DFT results

tetragonal NpOs₂Si₂ (space group I4/mmm); WC; net moment: 0.65 μB/atom
hexagonal BiSF (space group P6₃mc); rSCAN (remark: doubtful: it includes the strain energy of another functional's geometry); energy of formation: -1.36 eV/atom
tetragonal Ti₂MnFePd₂Al₂ (space group P4̄m2); MACE-MPA-0 (machine-learned potential); volume: 13.8 Å³/atom
trigonal Ti₂Si₂MoC₅ (space group P3m1), P3m1 order with 25% unlike pairs; DFT-PBEsol; volume: 11.8 Å³/atom